First-principles data

formula & space group & functional & largest lasting moment of a d shell in the paramagnet [μB] & largest instantaneous moment of a d shell [μB] \\
\hline
Pb2FeMoO6 & P4/mmm & PBEsol+DMFT & 4.605 & 4.649 \\